Simulation summary

Q: What does r²SCAN give for a Ga-for-Ge substitution ($\mathrm{Ga_{Ge}}$) (next to 2 Ge, 4 Hf and 3 Zr) in HfZrGe$_{2}$ (Pmc2$_{1}$) (1/16 substitution)?
A: The DOS within ~0.4 eV of E$_{F}$ is 0.301 states/eV per atom.

Q: What does r²SCAN give for a slab model of the (101) surface of Ag$_{2}$In (parent-cubic {610} orientation, with a thickness of about 8 Å)?
A: The computed energy band gap is 0.00 eV.